Computed values

crystal & symmetry & method & remark & net magnetic moment [μB per atom] \\
\hline
rhombohedral Mg$_{2}$Mn$_{3}$O$_{8}$ & R$\bar{3}$m, rhombohedral & HSE06 & the magnetic order is undecided & 0.0 \\